| compound | space group | system | functional | remark | top optical phonon [cm⁻¹] |
|---|---|---|---|---|---|
| tetragonal Cd$_{3}$Hg$_{2}$Se$_{5}$ | I$\bar{4}$m2, No. 119 | uniaxially strained by -2% along [100] | r²SCAN | without LO-TO splitting | 194 |